Computed values

## ZrPtS4 (Cm)
HSE06+D3(BJ) results
remark: doubtful
computed band gap: 0.25 eV

## IrCu₃Al₂ intermetallic (Cmmm)
optB88-vdW results
formation energy: -0.30 eV/atom

## Ba₂CdTeO₆ (R3̄)
r2SCAN results
static dielectric constant: 17.1

## Sr₆Ca₂N₄Se (R3m), (0001)-plane biaxial strain: +1.6%
r²SCANh results
computed smallest direct gap: 0.957 eV